HSE06 on r2SCAN geometries predicts that Tl dissolved interstitially in a-SiCN:H with 39% H (charge +1, mean over cells) (remark: not checked against measurements; the glass is a bond-switching model) has an activation barrier for moving 10 Å from the ground-state site of 0.94 eV.

r2SCAN (VASP) gives nitrogen occupying the carbon site at a single Shockley fault with (3,1) stacking on the (0001) plane of silicon carbide (SiC) (P6_3mc, hexagonal) (4H polytype, Zhdanov numbers counted towards the Si face, charge +1, relative to its hexagonal site in the bulk on the polar fault's lower-energy side) (remark: not checked against measurements; uncertain by about 0.005 eV from the potential step across the fault) a relative energy of the site with local cubic stacking 0.9 Å from the fault midplane on the cation-face side of 0.113 eV, an E_site (cubic stacking, 1.6 Å from the fault midplane toward the anion face) of 0.040 eV, a site energy at 3.5 Å from the fault center toward the cation face (hexagonal stacking) of 0.086 eV, a relative energy of the site in a hexagonally stacked layer 4.1 Å from the fault centre towards the anion-terminated face of 0.002 eV and a relative energy of the site with local cubic stacking 13.5 Å from the fault midplane on the cation-face side of 0.065 eV.

DD-r2SCAN + one-dimensional multiphonon theory with HSE06 coupling predicts that Te on O's site in β-Ga2O3 (C2/m) (on the O site with 3 Ga neighbours at a mean 1.91 Å, net spin 0 μB at charge +4 and 1 μB at charge +3) (remark: the same atoms are lower as another defect; a lower electronic state was found; one charge is never the lowest (negative U); one vibration describes it poorly; an unsure charge correction; from an extrapolated curve; such values missed their lab check badly, and real capture can be far faster) has a σn (direct multiphonon, 300 K, q = +4) of 4.4e-15 cm².

TASK on r2SCAN geometries predicts that magnesium-doped R3m InGaZnO4 with a dopant concentration of 1.4×10²¹ cm⁻³ (11.1% of the zinc sites) (crystal with Ga and Zn in separate layers, periodic array of neutral dopants, at the undoped r2SCAN lattice, no spin-orbit coupling) (remark: not checked against measurements) has an electron–dopant scattering potential (rms matrix element × cell volume) for states 0.73 Å⁻¹ apart and 1.51 eV from the band edge of 21 eV Å³.